First-principles data

Si dangling bond (backed by two O and one Si) with added S near the interface of SiO2 on Si(110), a-SiO$_{2}$ side of interface 1, d = 1.4 Å; HSE06 (remark: one site in one model; a lower structure may be missing; the passivant also bonds to other atoms; this method missed its lab check); transition level above valence band of Si (+1/-1): 0.18 eV